{"compound": "kesterite Ag2ZnSnS4", "method": "r2SCAN+rVV10", "shear modulus μ [GPa]": 15, "Young's modulus E [GPa]": 42}